{"formula": "180° ferroelectric domain wall lying in the (21-30) plane of wurtzite InN", "case": "an IDB* with a kink every 2½ cells, whose step moves those kinks", "xc": "r2SCAN+rVV10", "remark": "one structure has almost no gap", "mean In bond length in the bulk-like region of a domain [Å]": 2.158, "average indium bond length at the domain wall [Å]": 2.154, "average In bond length at the saddle point of domain-wall motion [Å]": 2.150}